DFT results

| crystal | space group | functional | electronic DOS at the Fermi energy [per eV per atom] |
|---|---|---|---|
| CaCu6Zn6 | Immm, #71 | r²SCAN | 0.30 |
| Rh2TaSn | I4/mmm | r²SCAN | 0.66 |
| Sc2Ti3Ge4 | P21/c | r²SCAN | 0.64 |
| Ca3PSb | Pmma, #51 | r2SCAN+rVV10 | 0.022 |
| Ga16Pt3Y4 | P4/mmm, #123 | r²SCAN | 0.22 |
| As2OTi6 | C2/m, #12 | r²SCAN | 0.64 |
| CrNi6Rh2 | C2/m, #12 | r²SCAN | 1.20 |
| Ca3Ge4Zn4 | Immm, #71 | r²SCAN | 0.23 |
| MgO20V8 | Pm, #6 | r2SCAN+U+rVV10 | 0.089 |
| OsSe2 | Pa-3 | r²SCAN | 0.017 |
| Pd8Si2Te | C2/m, #12 | r²SCAN | 0.33 |
| Au2MgSb | P4/mmm, #123 | r²SCAN | 0.28 |
| Ca2CoGe4Pt3 | P-4m2, #115 | r²SCAN | 0.41 |
| FeMn | Pmmn, #59 | r²SCAN | 0.41 |
| As2CaHf | R-3m, #166 | r²SCAN | 0.11 |
| Ga2NiPt6 | C2/m, #12 | r²SCAN | 0.59 |
| Rh7Te | Fm-3m, #225 | r²SCAN | 0.94 |
| Ba3MgO9Pt2 | P-3m1, #164 | r²SCAN | 0.45 |
| Zr4TiZn7 | P-1 | r²SCAN | 0.56 |
| HfRh3Sc2 | Cmmm, #65 | r²SCAN | 0.70 |
| PdPtGe2 | P-3m1 | r²SCAN | 0.45 |
| RhZr8 | I4/mmm, #139 | r²SCAN | 1.37 |
| AgFePdPt | P4mm, #99 | r²SCAN | 0.46 |
| ScNiZnAl | F-43m | r²SCAN | 0.44 |